Simulation summary

HSE06 hybrid DFT predicts that LiCu2F5 [Cmcm] has a sizes of the largest moments within atomic spheres (Cu) of 0.82 μB.

HSE06 hybrid DFT predicts that Mn7 O48 P12 Sn1 [P1] has a sizes of the largest moments within atomic spheres (Mn) of 2.65 μB and a sizes of the largest moments within atomic spheres (O) of 0.36 μB.

HSE06 hybrid DFT predicts that triplite lithium copper fluorosulfate has a sizes of the largest moments within atomic spheres (Cu) of 0.80 μB.

HSE06 hybrid DFT gives Co1 O4 Te1 [P2/m] a sizes of the largest moments within atomic spheres (Co) of 2.62 μB.